Simulation summary

[r²SCAN] cubic ordered Hf0.5Ti0.5Cr2 (F-43m, No. 216), neutral chromium-on-titanium antisite, 24-atom host supercell, chemical potentials taken from the elemental phases: E_form = 1.56 eV
[rMS-RPBEl] tetragonal In2CuMnS4 (I-42m, No. 121), thallium dopant on an indium site, site fraction 1/8 (remark: doubtful: it includes the strain energy of another functional's geometry): energy of substitution = -0.57 eV
[MS2] hexagonal LiBaP (P6_3/mmc, No. 194) (remark: doubtful: it includes the strain energy of another functional's geometry): E_f = -1.04 eV atom⁻¹
[rev-vdW-DF2] monoclinic Ba3Rh7B2 (C2/m, No. 12), neutral barium vacancy defect (20-fold site), calculated in a cell of 36 atoms: N(E) within ~0.4 eV of EF = 1.080 states/eV per atom
[r²SCAN] monoclinic MgZn5S5Se (Pm, No. 6), neutral sulfur vacancy defect (site 3 of 5), 24-atom host supercell, chemical potentials taken from the elemental phases: E_form = 4.25 eV
[PET-OMat-S (machine-learned potential)] LaPdCd (P31m), neutral Pd interstitial, 27-atom cell, from the pure elements: E_form = 0.72 eV
[PET-OMat-S (machine-learned potential)] orthorhombic Ni5In (Cmmm, No. 65), (100)-oriented surface, film thickness 3.6 Å: surface energy γ = 1.75 J/m2
[vdW-DF-cx+U] tetragonal Ta2TiO6 (P4_2/mnm, No. 136), neutral tantalum vacancy defect, calculated in a cell of 36 atoms: N(E) within ~0.4 eV of EF = 0.101 states/eV per atom, degree of spin polarisation around EF = 21.85 %, net μ_spin per cell = 3.037 μB, largest atomic spin magnetic moment = 0.910 μB
[PBEsol] Ir3Pt (P4/mmm), Ni substituting for Pt, 1 in 8: N(E) within ~0.4 eV of EF = 1.065 states/eV per atom
[PBEsol] tetragonal Ti5Co3Al2 (P4/mmm, No. 123), (110)-oriented surface, film thickness 8.1 Å: average distance from each atom to its closest neighbor = 2.520 Å, film thickness measured between the outermost atomic centers = 6.446 Å, minimum nearest-neighbour distance = 2.315 Å
[HSE06] In2Al4P5As (P3m1), neutral Al vacancy (site 3 of 4), 48-atom cell, from the pure elements (remark: doubtful: it includes the strain energy of another functional's geometry): E_form = 5.37 eV
[PBEsol] SrCa2Al, slab cut parallel to the (110) plane, thickness ≈ 8 Å, indices referred to the ordered cell: workfunction = 2.95 eV